Calculated properties

compound & space group & method & remark & ΔH$_{mix}$ relative to CsBeCl$_3$ (Cmc21) and CsBeBr$_3$ (Cmc21) [meV atom⁻¹] \\
\hline
ordered CsBeBr$_{2.5}$Cl$_{0.5}$ & Cm & PBEsol+D3(BJ) & doubtful: it includes the strain energy of another functional's geometry & 1.485 \\